amorphous InGaZnO4, Ga atom (bonded to 5 O; to 6 O without the defect; 2.35 Å from the defect) at interstitial H (charge -1; as a hydroxyl; nearest metals Zn at 2.2 Å, Zn at 2.3 Å, Ga at 2.4 Å, In at 2.7 Å and In at 3.0 Å); DFT (r2SCAN) (remark: such values missed their lab check; a learned potential made the glass; it may ionize in a larger cell; metals trap two of the electrons, and in HSE06 such forms are almost never as stable as charge +1; includes a lasting rearrangement of the glass; the sign means little, as η is near 1); ⁷¹Ga C_Q 15.1 MHz; electric-field-gradient (EFG) asymmetry η 0.94